Simulation summary

WC gives CaBePH (P3m1) a reciprocal of the direction-averaged inverse hole effective mass of 0.404 m_e.

vdW-DF-cx gives Hf3Pt5 (Pbam) (remark: doubtful: it includes the strain energy of another functional's geometry) an enthalpy of formation of -1.05 eV/atom.

HSE gives CaZnAsH (R-3m) a calculated energy gap of 1.52 eV.

GGA-PBEsol predicts that ZrCo5 (F-43m) (-3.6% uniaxial strain along [111]) has a magnetic moment per atom of 1.06 μ_B/atom.